DFT results

When a free-standing (101) film of 6 cation layers cut from rutile (P42/mnm) TiO2 (2×1 cell, with 1 × (3 O replaced by 2 N) on each face per 50 Å² cell) is calculated with r²SCAN+rVV10 (remark: not checked against measurements), the tensile surface stress along the 9.17 Å in-plane lattice vector (compression negative) is -3.84 N/m, the τ⊥ (surface stress normal to the 9.17 Å cell edge, tension positive) is -0.80 N/m and the magnitude of the shear component of the surface stress along the 9.17 Å axis is 0.59 N/m.